Calculated properties

With r2SCAN+rVV10, we obtain for a vacuum-separated Hf$_{0.5}$Zr$_{0.5}$O$_{2}$ (001) slab containing 4 cation planes and constructed from the non-centrosymmetric orthorhombic structure (space group Pca2_1) (polar axis c, Hf and Zr in alternate planes, with 2 H2O taken up on each face per 26 Å² cell) (remark: not checked against measurements; it may have no barrier to the lower form; sensitive to the arrangement of H; only metastable; the k-mesh can miss a band edge) an ionization energy I at the face with positive polarization charge of 4.57 eV, an ionisation energy I of the surface with negative bound charge of 5.13 eV, an electron affinity (positive polarization face) of 0.81 eV, an electron affinity χ of the negatively poled surface of 1.37 eV and a calculated bandgap energy (counting any surface states) of 3.76 eV.